| formula | space group | case | method | remark | result |
|---|---|---|---|---|---|
| combined attack of HF and H3O⁺ on a Si(OSiH3)3-OSiH3 cluster representing SiO2 with Si–O bond rupture in aqueous medium | - | extra explicit H2O: 3, etchant: 1 mol/L, preassociated, mechanism: associative | ωB97M-V/SMD//B3LYP-D4 | this method missed its lab check | Gibbs free energy barrier at 25 °C (largest rise from the reactants or any preceding minimum) 74.0 kJ/mol; log10 of the Eyring rate constant per bond (s⁻¹) at 25 °C and 1 M preassociated etchant -0.2 |
| lone platinum atom on a free-standing one-layer 1H-MoS2 membrane with a top-side S vacancy dimer | - | - | r²SCAN+rVV10 | not checked against measurements | activation energy for passing through the sheet from above, starting from the landing site 4.22 eV; bottom-to-top penetration barrier (E_b) from the as-landed adsorbed state 1.47 eV |
| amorphous Si4O5N2 | - | one H2O molecule, at one cell's lowest site, centred 2.3 Å from the nearest atom of the undisturbed glass, closest contact H to O 1.82 Å | r²SCAN+rVV10 | not checked against measurements; a learned potential made the glass; for the intact gas, which may also react with the glass | binding energy of the dissolved species in the host (free gas as zero, negative if bound) -0.63 eV; zero-point correction to the dissolution energy 0.13 eV |
| HCOOH adsorbed on hydroxylated monoclinic HfO2(-111), with 2.3 terminal OH, 2.3 bridging OH and 2.3 H2O per nm² | - | coverage 0.76 per nm², intact | HSE06-D3//r²SCAN+rVV10 | not checked against measurements; at best metastable, as a reacted form is lower in r2SCAN+rVV10 | adsorption energy E_ads (negative = exothermic) -1.20 eV |
| W at the Σ5 (310)[001] symmetric tilt grain boundary in fcc Cu | - | substituting for Cu, 4.95 solute atoms per nm² | LAK + Landauer transport | the same calculation in r2SCAN missed its lab check on pure metals' clean boundaries; may not be converged | solute-induced increase in specific grain boundary resistance 0.841 fΩ m²; RA product 0.998 fΩ m²; R̄ 53.2 %; Landauer conductance divided by cross-sectional area 0.5336 ×10¹⁵ S/m² |
| rutile SnO2 | - | substitutional Fe on the Sn site, charge state +1, 3 unpaired electrons, free-carrier scattering neglected, defect concentration 1 × 10²⁰ cm⁻³, directionally averaged | PBEsol (partly with r²SCAN force constants) + T-matrix and Boltzmann transport | the same calculation in r2SCAN missed its lab check on dopants that give free carriers; the defect's scattering is probably a little low; leaves out scattering by the defect's spin or reorientation; the change in the bonds probably reaches beyond the atoms calculated; sensitive to a small gap between the defect's levels | lattice thermal conductivity (LTC) at T = 200 K 46.1 W m⁻¹ K⁻¹; lattice thermal conductivity (LTC) at T = 400 K 22.8 W m⁻¹ K⁻¹; lattice thermal conductivity (LTC) at T = 600 K 15.1 W m⁻¹ K⁻¹ |
| interstitial Cl in amorphous In-Ga-Zn oxide (In:Ga:Zn = 3:1:1) | - | at a site where it rests at charge -1 as a chloride ion, with Cl bonded to Zn at 2.36 Å, In at 2.60 Å, In at 2.62 Å, Fermi level at the conduction band minimum, against ½Cl2 | HISS | a learned potential made the glass; not checked against measurements; one site in one model; includes a lasting rearrangement of the glass | E_f (q = -1) -1.39 eV |
| Sc2Pt | Pnma | at the r2SCAN equilibrium geometry, lattice constants ordered b < a < c | r2SCAN | - | average carrier speed at the Fermi level 2.05 ×10⁵ m/s |
| amorphous indium gallium zinc oxide with an atomic ratio of In:Ga:Zn = 1:1:4 | - | O atom (neighbours Zn at 2.01 Å (which has 4 O), Zn at 2.03 Å (4 O), Zn at 2.03 Å (4 O), Zn at 2.04 Å (4 O); 1.97 Å from the defect) at an O vacancy (charge +1; the missing O was bonded to 4 Zn; nearest metals Zn at 1.8 Å, Zn at 1.9 Å, Zn at 2.0 Å, Zn at 3.0 Å and Zn at 3.3 Å) | HSE06 on r²SCAN geometries | a learned potential made the glass; it may ionize in a larger cell; this form is never the stable one in HSE06 | s-projected atomic spin population (PAW sphere) 0.006 electrons; n_p↑ − n_p↓ within the atomic PAW sphere 0.019 electrons |
| reaction 11 Al(CH3CH(CH2)CH3)3(g) + 2 Rh(C2H4)2Cp(g) → Rh2Al9(s) + 2 AlCp(g) + 33 CH3C(CH2)CH3(g) + 4 C2H4(g) + 33/2 H2(g) | - | - | CCSD(T) with measured sublimation enthalpies and rev-vdW-DF2's formation energy of the solid | - | Δ_rH(298 K) 17.14 eV |
| scission of surface-bound CH3C(C)CO into surface-bound CH3CC and CO on Ru(0001) | - | - | RPBE//rev-vdW-DF2 | not checked against measurements | surface reaction energy ΔE, each adsorbate in its own cell -0.76 eV |
| an extra H atom in amorphous Pd80Si20 | - | mean over cells, at the most stable site | r2SCAN | a learned potential made the glass | distance from H to the nearest host atom 1.76 Å; coordination number of H 4.7 |
| Si-I | - | diffusion of the Sn_{Si}-v_{Si} complex, path: the lowest for long-range travel, charge -1 | PBEsol | the same calculation in r2SCAN missed its lab check | migration volume ΔV_m = ∂E_m/∂P -4.6 Å^3; biaxial strain sensitivity of the activation energy for migration, (001) plane, tension positive, signed minimum over orientations -34 meV/%; highest slope of migration energy vs. tensile biaxial strain in the (001) plane among hop orientations 125 meV/%; (∂E_m/∂ε)_min over orientations, uniaxial stress along [110], tension positive -61 meV/%; maximum strain derivative of the migration barrier over orientations, uniaxial stress along [110] (tensile strain positive) 111 meV/% |
| amorphous SiO2 surface of 4.1 OH/nm² carrying the O-WF5* product of the WF6 step O-H* + WF6 → O-WF5* + HF | - | H2 adsorbed, simulation cell cross-section 1.45 nm² | transition-state theory on ωB97M-V//r²SCAN+rVV10 | not checked against measurements; one patch of a glass that a learned potential made; the reference surface relaxed to a lower form; the slab has a lower form | common logarithm of k_des in s⁻¹ for the molecularly adsorbed species leaving intact at 150 °C 12.9; common logarithm of k_des in s⁻¹ for the molecularly adsorbed species leaving intact at 250 °C 12.8; common logarithm of k_des in s⁻¹ for the molecularly adsorbed species leaving intact at 350 °C 12.8; common logarithm of k_des in s⁻¹ for the molecularly adsorbed species leaving intact at 450 °C 12.7 |
| aqueous [In(C4H4NO2)(H2O)5]²⁺ | - | octahedral, singlet, ligand bound by 1 amide N; ligand, in any protonation state: succinimidate | ωB97M-V/SMD//B3LYP-D4 with no outer waters | - | intrinsic atomic orbital (IAO) charge of the In atom 1.66 e; intrinsic atomic orbital charge on the succinimidate ligand -0.45 e; average IAO charge per water ligand 0.16 e; net atomic charge of the most positive H from IAO population analysis 0.446 e |
| unpassivated, adsorbate-free Si(001) surface, 2×1 | - | reaction Sn (adatom) + Si (top layer) → Sn (top layer) + Si (adatom) (incorporation of an adatom), periodic surface cell, 2.36 nm² | r²SCAN+rVV10 | - | average Sn-surface bond length for an adsorbed Sn atom 2.71 Å; avg. Sn-host bond distance (top-layer site) 2.69 Å |
| reactant complex of the gas-phase reaction Ru(cymene) + Si(OH)4 → RuH(OSi(OH)3)(cymene) | - | triplet; second reactant: a molecular model of a silanol, in a model with no Si-H; surface modeled: silica; cymene: p-cymene | ωB97X-D3(BJ) | - | sum of Hirshfeld atomic charges Σq over the fragment from reactant 1 0.01 e; spin density summed over the first reactant's atoms 1.93 |
| ZrO2 | P42/nmc | tetragonal structure, in shear on (010) along [100], other stresses relaxed | r2SCAN | - | frequency of the softest non-translational phonon mode in a small supercell under 7% shear strain (negative values denote imaginary modes) 2.15 THz |
| bare TiN(100) surface | - | ordered monolayer of the phosphonic acid C4H11O3P (R-PO(OH)2 → RPO3H* + ½ H2, R = butyl), molecular coverage 3.74 nm⁻², 1 per periodic cell | optB88-vdW on rev-vdW-DF2 geometries | not checked against measurements | energy change per molecule on reaction of the gas with the uncoated surface (negative if energy is released) -3.62 eV |
| the gas-phase dissociation SnCl2(C2H4)⁺ → SnCl2⁺ + C2H4 | - | - | ωB97M-V//ωB97X-D3(BJ) | not checked against measurements | D(0 K) 1.33 eV |
| gas-phase reaction Si(nBu)(OMe)3 → Si(OMe)3 + nBu | - | - | PBE0-D3(BJ) | - | bond strength as the dissociation enthalpy at T = 298 K 374.6 kJ/mol; reaction entropy at 298 K and 1 bar 203 J/(mol K) |
| vapor-phase conversion of SnCl2 and Si2H6 into SnHCl and SiH3SiH2Cl by exchange of ligands | - | - | transition-state theory with Eckart tunneling on ωB97M-V//ωB97X-D3(BJ) | not checked against measurements | log10 of the reaction efficiency k/k_coll at 100 °C in the high-pressure limit -15.7; log10 of the reaction efficiency k/k_coll at 200 °C in the high-pressure limit -13.5; log10 of the reaction efficiency k/k_coll at 300 °C in the high-pressure limit -12.0; log10 of the reaction efficiency k/k_coll at 400 °C in the high-pressure limit -11.0 |
| wurtzite GaN with Zn on 12.5% of the cation sites and Mo on 4.17% of the cation sites | - | stress-free, one quasi-random Ga40Zn6Mo2N48 cell | HSE06 | not checked against measurements | lattice constant a 3.210 Å; lattice constant c 5.201 Å |
| gas-phase dissociation SnEt2Cl⁺ → SnEtCl⁺ + C2H5 | - | - | ωB97M-V//ωB97X-D3(BJ) | not checked against measurements | D(0 K) 2.61 eV |
| amorphous indium gallium zinc oxide with an atomic ratio of In:Ga:Zn = 5:1:6 | - | O atom (bonded to 2 In and 2 Zn; 3.48 Å from the defect) at an O vacancy holding two H (charge 0; as two H on metals; the missing O was bonded to 1 In, 1 Ga and 1 Zn; nearest metals Zn at 1.9 Å, Ga at 1.9 Å, In at 2.3 Å, Zn at 3.4 Å and Zn at 3.5 Å) | HSE06 on r²SCAN geometries | such values missed their lab check; a learned potential made the glass | C_Q(¹⁷O) 2.54 MHz |
| N-for-O substitution in amorphous In-Zn oxide with 2 In to every 1 Zn | - | at the position of a host O atom formerly bound to In (2.04 Å), In (2.05 Å) and In (2.11 Å) | r2SCAN | a learned potential made the glass; not checked against measurements, and a related check on crystals missed; a single hole may be bound too weakly; one site in one model; includes a lasting rearrangement of the glass | effective correlation energy U 0.20 eV |
| gas-phase reaction Ge(NMe2)3(OiPr) → Ge(NMe2)3 + OiPr | - | - | r²SCAN-D4//PBE0-D3(BJ) | not checked against measurements | bond strength as the dissociation enthalpy at T = 298 K 342.0 kJ/mol |
| wurtzite AlN with Y on 8.33% of the cation sites | - | (0001) film at +1% biaxial strain, one quasi-random Al44Y4N48 cell, single domain | LDA | not checked against measurements | elastic constant C11 336 GPa; elastic constant C12 134 GPa; elastic constant C13 118 GPa; elastic constant C33 291 GPa; elastic constant C44 109 GPa |
| wurtzite GaN | - | substitutional W on the Ga site, q = +3, n_def = 1 × 10²⁰ cm⁻³, no scattering by free carriers | PBEsol (partly with r²SCAN force constants) + T-matrix and Boltzmann transport | the same calculation in r2SCAN missed its lab check on dopants that give free carriers; the defect's scattering is probably a little low; from a small supercell, whose images affect the defect strongly | average rate of phonon scattering by defects at 1 THz 0.21 ns⁻¹; average rate of phonon scattering by defects at 1.5 THz 1.2 ns⁻¹; average rate of phonon scattering by defects at 2 THz 4.7 ns⁻¹; average rate of phonon scattering by defects at 3 THz 50 ns⁻¹; average rate of phonon scattering by defects at 4 THz 100 ns⁻¹; average rate of phonon scattering by defects at 6 THz 100 ns⁻¹ |
| amorphous-phase InGaZnO4 | - | O atom (bonded to 1 In, 1 Ga and 2 Zn; 3.17 Å from the defect) at interstitial H (charge -1; as H on metal; nearest metals Zn at 1.6 Å, In at 2.1 Å, Zn at 2.8 Å, In at 3.0 Å and Ga at 3.3 Å) | HSE06 on r²SCAN geometries | such values missed their lab check; a learned potential made the glass; usually not the lowest form at this charge | C_Q(¹⁷O) 3.74 MHz |
| amorphous Al2O3 surface with an F coverage of 7.2 nm⁻² | - | reaction AlH2* + F* + SiH4(g) → AlH3* + SiH3F(g) at a top Al atom (originally bonded to 2 O and 2 F), 1.11 nm^2 surface supercell | ωB97M-V//r²SCAN+rVV10 | not checked against measurements; a state may be metastable; one patch of a glass that a learned potential made; the surface is metastable, as it has a lower form | reaction energy of the ligand uptake step 1.42 eV |
| gold cluster (n = 6) on a bare WC(0001) substrate with an tungsten-terminated surface | - | unreacted with the surface | RPBE | the same calculation in r2SCAN+rVV10 missed its lab check; a larger cell may hold a lower, longer shape | energy of the heaped or upright form less the flat-lying form 0.35 eV |